| crystal | space group | method | result |
|---|---|---|---|
| Na3NbS4 | Fdd2 | DFT-r2SCAN | mean Bader charge on sodium atoms 0.87 e; mean Bader charge on niobium atoms 1.95 e; mean Bader charge on sulfur atoms -1.14 e |
| WPd₄Pt | P2/m, no. 10 | DFT-r2SCAN | mean Bader charge on tungsten atoms 1.05 e; mean Bader charge on palladium atoms -0.13 e; mean Bader charge on platinum atoms -0.54 e |
| Rh4Zn2InGa | P4/mmm | DFT-r2SCAN | mean Bader charge on rhodium atoms -0.58 e; mean Bader charge on zinc atoms 0.48 e; mean Bader charge on indium atoms 0.73 e; mean Bader charge on gallium atoms 0.63 e |
| MgAg₃Ga | P2₁/c, no. 14 | DFT-r2SCAN | mean Bader charge on magnesium atoms 1.55 e; mean Bader charge on silver atoms -0.50 e; mean Bader charge on gallium atoms -0.05 e |
| U₂Pd₂In | P4/mbm, no. 127 | DFT-r2SCAN | mean Bader charge on uranium atoms 1.42 e; mean Bader charge on palladium atoms -1.23 e; mean Bader charge on indium atoms -0.37 e |
| Cs₂Ce₂SeS₃ | P3m1, no. 156 | r²SCAN+rVV10 | mean Bader charge on cesium atoms 0.78 e; mean Bader charge on cerium atoms 1.87 e; mean Bader charge on selenium atoms -1.28 e; mean Bader charge on sulfur atoms -1.34 e |
| CaLa5Se6 | C2/m | r²SCAN+rVV10 | mean Bader charge on calcium atoms 1.45 e; mean Bader charge on lanthanum atoms 1.55 e; mean Bader charge on selenium atoms -1.53 e |
| La₂AsO₂ | I4/mmm, no. 139 | DFT-r2SCAN | mean Bader charge on lanthanum atoms 2.00 e; mean Bader charge on arsenic atoms -1.31 e; mean Bader charge on oxygen atoms -1.34 e |